First-principles data

[r²SCAN with HSE06 band edges] normal spinel magnesium aluminate, copper-for-magnesium substitution (Cu(Mg)) (remark: the carriers may be the host's own; a charge may not be stable; a further charge may be stable; this method missed its lab check): highest stable defect charge state = 2 e
[r²SCAN with HSE06 band edges] cuprite (cuprous oxide), nickel-for-copper substitution (Ni(Cu)) (remark: a further charge may be stable; this method missed its lab check): highest stable defect charge state = 0.00 e, lower limit of the stable charge states = -1 e
[DD-RSH-CAM] rutile TiO2 (space group P42/mnm), interstitial Ar (remark: the carriers may be the host's own; a lower state may be missing; the guest may have taken a host atom's site; this method missed its lab check): highest stable defect charge state = 2 e
[HSE06 hybrid DFT] ZB indium phosphide, ruthenium at an interstitial site (Ru(i)) (remark: a lower state may be missing; a charge may not be stable; this method missed its lab check): highest stable defect charge state = 2 e
[DD-RSH-CAM] ordered In0.125Al0.875N (space group Cm), hydrogen-for-nitrogen substitution (H(N)), an ordered alloy, on the 4b site with 3 Al + 1 In neighbours at a mean 1.92 Å (remark: a further charge may be stable): highest stable defect charge state = 2 e, lower limit of the stable charge states = -1 e
[HSE06 hybrid DFT] boron carbide (space group Cm), chlorine-for-carbon substitution (Cl(C)), on the 2a site with 4 B neighbours at a mean 1.56 Å: highest stable defect charge state = 3 e
[DD-RSH-CAM] baddeleyite (zirconia), ruthenium at an interstitial site (Ru(i)) (remark: a lower state may be missing; the carriers may be the host's own; a charge may not be stable; this method missed its lab check): highest stable defect charge state = 5 e
[r²SCAN with HSE06 band edges] sapphire (alumina), zinc at an interstitial site (Zn(i)) (remark: a lower state may be missing; a further charge may be stable): highest stable defect charge state = 2 e, lower limit of the stable charge states = -2 e
[r²SCAN with HSE06 band edges] boron nitride (space group F-43m), nickel at an interstitial site (Ni(i)) (remark: a lower state may be missing): highest stable defect charge state = 2 e
[HSE06 hybrid DFT] MgO (space group Fm-3m), Fe on Mg's site (remark: a charge may not be stable; this method missed its lab check): highest stable defect charge state = 2 e
[DD-RSH-CAM] β-Ga2O3 (space group C2/m), vanadium (V, which isn't a vacancy) on Ga's site, on the 4i site with 6 O neighbours at a mean 2.00 Å (remark: this method missed its lab check): highest stable defect charge state = 2 e
[DD-RSH-CAM] ordered Ge0.25Si0.75 (space group P-4m2), iron-for-germanium substitution (Fe(Ge)), an ordered alloy (remark: a further charge may be stable; this method missed its lab check): highest stable defect charge state = 0.00 e, lower limit of the stable charge states = -1 e
[r²SCAN+rVV10 with HSE06 band edges] 2H-WSe2 (space group P63/mmc), Ti on W's site (remark: a lower state may be missing; this method missed its lab check): highest stable defect charge state = 0.00 e
[DD-RSH-CAM] arsenic triselenide (space group C2/m), tin-for-arsenic substitution (Sn(As)), on the 4i site with 6 Se neighbours at a mean 2.68 Å (remark: a further charge may be stable; this method missed its lab check): highest stable defect charge state = 1 e, lower limit of the stable charge states = -1 e
[r²SCAN+rVV10 with HSE06 band edges] α-GeTe (space group R3m), Cl on Te's site (remark: this method missed its lab check): highest stable defect charge state = 1 e, lower limit of the stable charge states = 0.00 e
[HSE06 hybrid DFT] rhombohedral antimony telluride (space group R-3m), tin-for-antimony substitution (Sn(Sb)) (remark: this method missed its lab check): highest stable defect charge state = 0.00 e, lower limit of the stable charge states = -1 e